DFT results

GGA-PBEsol gives Fr2Na3ICl4 (Cm) an effective mass of electrons of 0.34 m0.